Compound, Symmetry, Theory, Formation energy per atom [eV atom⁻¹]
trigonal HfV6Te8, P-3m1, r2SCAN+rVV10, -0.68